## dissociative electron ionisation of an isolated PbBr molecule (products: Pb, Br⁺, 2 e⁻)
PBE0-D3(BJ)//ωB97X-D3(BJ) results
remark: not checked against measurements; an atom's spin-orbit lowering may be too small
reaction threshold energy from thermochemistry at 0 K: 14.63 eV

## the gas-phase dissociative electron attachment e⁻ + [NbF5]2 → NbF5⁻ + NbF5
ωB97M-V//ωB97X-D3(BJ) results
remark: not checked against measurements
reaction threshold energy from thermochemistry at 0 K: -0.95 eV

## gas-phase dissociative electron attachment e⁻ + In(C5Me5) → In + C5Me5⁻
PBE0-D3(BJ)//ωB97X-D3(BJ) results
remark: not checked against measurements
reaction threshold energy from thermochemistry at 0 K: 1.56 eV

## gas-phase ion-pair formation e⁻ + SnCl3(NEt2) → SnCl2(NEt2)⁺ (as loosely held pieces) + Cl⁻ + e⁻
B2GP-PLYP-D3(BJ)//ωB97X-D3(BJ) results
remark: not checked against measurements
reaction threshold energy from thermochemistry at 0 K: 5.71 eV

## gas-phase dissociative ionization e⁻ + MoCl2(NCMe) → MoCl2 + MeCN⁺ + 2 e⁻, NCMe: acetonitrile
CCSD(T)//ωB97X-D3(BJ) results
remark: not checked against measurements; some of this molecule's thresholds have a large triples correction
reaction threshold energy from thermochemistry at 0 K: 13.86 eV

## gas-phase dissociative ionization e⁻ + ZnEt(NEtMe) → ZnEt + NEtMe⁺ (rearranged) + 2 e⁻
ωB97M-V//ωB97X-D3(BJ) results
remark: not checked against measurements
reaction threshold energy from thermochemistry at 0 K: 8.14 eV

## dissociative electron ionisation of an isolated H<sub>2</sub>CN molecule into HCN⁺, atomic hydrogen and 2 outgoing electrons, parent molecule: methaniminyl radical
CCSD(T)//ωB97X-D3(BJ) results
remark: not checked against measurements
reaction threshold energy from thermochemistry at 0 K: 14.61 eV

## gas-phase dissociative ionization e⁻ + HfCp2(NH2) → HfCp(NH2)⁺ + Cp + 2 e⁻
ωB97M-V//ωB97X-D3(BJ) results
remark: not checked against measurements
reaction threshold energy from thermochemistry at 0 K: 10.63 eV

## the gas-phase dissociative electron attachment e⁻ + VBr4 → VBr3⁻ + Br
CCSD(T)//ωB97X-D3(BJ) results
remark: not checked against measurements; a large triples correction
reaction threshold energy from thermochemistry at 0 K: -0.43 eV

## gas-phase DEA channel SnH(CF<sub>3</sub>) + e⁻ → SnH + CF<sub>3</sub>⁻
r2SCAN-D4//ωB97X-D3(BJ) results
remark: not checked against measurements
reaction threshold energy from thermochemistry at 0 K: 0.66 eV

## gas-phase dissociative ionization e⁻ + GaMe(OMe)2 → Ga(OMe)2 + CH3⁺ + 2 e⁻
ωB97M-V//ωB97X-D3(BJ) results
remark: not checked against measurements
reaction threshold energy from thermochemistry at 0 K: 13.00 eV

## dissociative electron ionisation of an isolated ZnCl<sub>2</sub>(CO) molecule into ZnCl(CO)⁺, atomic chlorine and 2 outgoing electrons
B2GP-PLYP-D3(BJ)//ωB97X-D3(BJ) results
remark: not checked against measurements
reaction threshold energy from thermochemistry at 0 K: 11.50 eV

## dissociative electron ionisation of an isolated HfOBr<sub>2</sub> molecule into HfOBr⁺, atomic bromine and 2 outgoing electrons
r2SCAN-D4//ωB97X-D3(BJ) results
remark: not checked against measurements
reaction threshold energy from thermochemistry at 0 K: 11.98 eV

## dissociative electron attachment to gas-phase GeH<sub>3</sub>(NiPr<sub>2</sub>) yielding GeH<sub>2</sub>(NiPr<sub>2</sub>)⁻ + H
B2GP-PLYP-D3(BJ)//ωB97X-D3(BJ) results
remark: not checked against measurements
reaction threshold energy from thermochemistry at 0 K: 1.85 eV

## gas-phase dissociative ionization e⁻ + PMe2(NHMe) → PMe2 + NHMe⁺ (rearranged) + 2 e⁻
ωB97M-V//ωB97X-D3(BJ) results
remark: not checked against measurements
reaction threshold energy from thermochemistry at 0 K: 9.19 eV

## gas-phase dissociative electron attachment e⁻ + ZrCl3(OMe) → ZrCl3 + OCH3⁻
ωB97M-V//ωB97X-D3(BJ) results
remark: not checked against measurements
reaction threshold energy from thermochemistry at 0 K: 3.48 eV